alpha-cristobalite SiO2 (101) surface carrying 4.9 × 10¹⁴ single silanols/cm², loss peak (mostly the Si-O stretch of O bonded to Ge and Si; the lower in wavenumber of 2 such) in the infrared difference spectrum (after less before, reacting groups only, field normal to the surface, 20 cm-1 line width) of the step Ge-O-H* + HfCl4 → Ge-O-HfCl3* + HCl (earlier: GeCl4 binds at O-H and loses Cl as HCl, then H2O replaces the grafted group's Cl with OH, releasing HCl (three times)), slab model with a cell area of 1.6 nm² by r2SCAN+rVV10 (remark: such values missed their lab check in r2SCAN+rVV10; the product may have lower forms) => harmonic wavenumber 1108 cm-1